Compound  Space group  Theory  Result
GaNb4S8  F-43m  LAK  local spin moment on Nb 0.72 Bohr magnetons
C15 NbCr2  -  PBE+D3  local spin moment on Nb 0.00 Bohr magnetons; local spin moment on Cr 0.00 Bohr magnetons
NbMn2 Laves phase  -  revPBE+D3  local spin moment on Nb 0.01 Bohr magnetons; local spin moment on Mn 0.77 Bohr magnetons